Calculations on rhombohedral Fe2Co4GaSi (iron cobalt gallium silicide) (R-3m) with r2SCAN, with a core hole yield a mean Co 2p3/2 binding energy with a core hole of 778.68 eV and a range of the Co 2p3/2 binding energies over the sites of 0.05 eV.